Calculated properties

r2SCAN meta-GGA predicts that YNiAl2 [Pnma] has an E_form of -0.65 eV atom⁻¹.

r2SCAN meta-GGA predicts that ScZr3Rh12 [P4/mmm] has an E_form of -0.71 eV atom⁻¹.

r2SCAN+rVV10 gives CeYC2Br2 [Cm] an E_form of -1.27 eV atom⁻¹.

r2SCAN meta-GGA predicts that Rh2MnGe [P4/mmm] has an E_form of -0.52 eV atom⁻¹.

r2SCAN+rVV10 gives C2H4O6P2Sn2 [P21/c] an E_form of -1.32 eV atom⁻¹.

r2SCAN meta-GGA gives LiAsSeS [Pm] an E_form of -0.68 eV atom⁻¹.

r2SCAN meta-GGA predicts that TiNi4Al3 [P4/mmm] has an E_form of -0.63 eV atom⁻¹.

r2SCAN meta-GGA predicts that La2Ge [P-62m] has an E_form of -0.74 eV atom⁻¹.